Formula & Symmetry & Case & Theory & Remark & Result \\
\hline
Zn$_{3}$Mo$_{2}$O$_{9}$ & P2$_{1}$/m & substitutional Re on the Zn site (site 3 of 3), sublattice concentration 1/6 & LDA & - & net μ$_{spin}$ per cell 1 μB; highest spin moment of any atom 0.716 μB \\
δ-AuSn & - & substitutional Y on the Sn site, Y doping level: 6.25% & HSE06 & - & density of states N(E) averaged over approximately E$_{F}$ ± 0.4 eV 0.295 states/eV per atom \\
Tl$_{2}$ZrBr$_{6}$ & R$\bar{3}$ & substitutional In on the Tl site, sublattice concentration 1/8 & rVV10 & - & energy of substitution 0.30 eV \\
Zr$_{2}$TiNi$_{4}$Sb$_{4}$ & I$\bar{4}$2m & - & DD-RSH-CAM & - & theoretical largest gap near E$_{F}$ 0.367 eV; theoretical occupied-unoccupied gap 0.367 eV \\
KLiS & P6$_{3}$/mmc & - & PET-OMat-S (machine-learned potential) & - & cell volume per atom 23.2 Å3/atom \\
IrSiTe & P2$_{1}$/c & - & PBEsol & - & v$_{t}$ (polycrystal) 2.968 km/s; Debye characteristic temperature from elastic data 366.2 K \\
K$_{2}$IClF$_{2}$ & I4mm & - & evGW0@r2SCAN & - & theoretical bandgap 5.03 eV \\
Ti7Co3 & P63mc & neutral Ti-on-Co antisite, 40-atom cell & r²SCAN & - & mean outward displacement of first-shell atoms from the defect site 0.213 angstrom; largest displacement magnitude among host-lattice atoms 0.484 angstrom \\
Hf$_{3}$TaS$_{4}$Se$_{4}$ & Cm & neutral Se-on-S antisite (site 2 of 4), simulation box of 24 atoms & SCAN+rVV10 & - & density of states N(E) averaged over approximately E$_{F}$ ± 0.4 eV 0.262 states/eV per atom \\
Ag$_{2}$Ga$_{2}$STe$_{3}$ & C2 & - & r²SCAN & - & lattice constant a 13.02 angstrom; unit-cell parameter b 6.291 angstrom; cell length c 6.147 angstrom \\
CoNiCuAl & F-43m & (110) surface, 7.9 Å film & SCAN+rVV10 & doubtful & WF 4.88 eV \\
Rb3Lu2ScPo6 & C2/m & - & PBEsol & doubtful: it relaxed to a cell whose proportions differ from the given one's by over 8% & v$_{L}$ (polycrystal) 2.620 km/s; v$_{t}$ (polycrystal) 1.505 km/s; Debye characteristic temperature from elastic data 149.6 K \\